Computed values

Tl3MoF6 (C2/m); r2SCAN+U (remark: the magnetic order is undecided); magnetic moment per atom: 0.30 μB per atom
Ca<sub>2</sub>SrBa<sub>2</sub>Ge<sub>2</sub>N<sub>6</sub> (C2/c); r2SCANh; magnetic moment per atom: 0.00 μB per atom
hafnium indium gallium carbide (Hf<sub>4</sub>InGaC<sub>2</sub>) (P-6m2); PBEsol; magnetic moment per atom: 0.00 μB per atom
manganese scandium oxide (Mn<sub>3</sub>ScO<sub>6</sub>) (P1); r²SCAN; magnetic moment per atom: 0.20 μB per atom
molybdenum osmium carbide (Mo<sub>2</sub>Os<sub>7</sub>C) (P-6m2); r²SCAN; magnetic moment per atom: 0.00 μB per atom
potassium bismuth titanium oxide (KBiTi<sub>2</sub>O<sub>6</sub>) (P4mm); r²SCAN; magnetic moment per atom: 0.00 μB per atom
SnMgAsP (Pna2<sub>1</sub>); r²SCAN; magnetic moment per atom: 0.00 μB per atom
Al<sub>5</sub>Ga<sub>5</sub>Sb<sub>8</sub>As<sub>2</sub> (P2); r2SCANh; magnetic moment per atom: 0.00 μB per atom
Ti2Nb2W2Zn (I4/mmm); r²SCAN; magnetic moment per atom: 0.00 μB per atom
Al<sub>7</sub>Ge<sub>2</sub>Si<sub>5</sub>Se<sub>6</sub> (P3m1); PBEsol; magnetic moment per atom: 0.00 μB per atom
KTaSe2 (P63/mmc); HSE06; magnetic moment per atom: 0.00 μB per atom
V2WO6 (P42/mnm); r²SCAN; magnetic moment per atom: 0.00 μB per atom